Calculated properties

Task: estimate the PBE+D3(BJ) result for In3GaSe2S2 (P3m1).
Answer: lattice constant a 3.888 Å and lattice constant c 16.20 Å